DFT results

A (10-10)-oriented surface of V2CAs [P6_3/mmc] was studied in r2SCAN meta-GGA, where its WF equals 4.7 eV.
A (20-1)-oriented surface of Li2Ta3N5 [C2/m] was studied in r2SCAN meta-GGA, where its WF equals 3.2 eV.
A (131)-oriented surface of V5Co [Cmmm] was studied in r2SCAN meta-GGA, where its WF equals 4.5 eV.
Within r2SCAN meta-GGA, a (114)-oriented surface of HfMn2Ga5 [I4/mmm] is found to have a WF of 4.4 eV.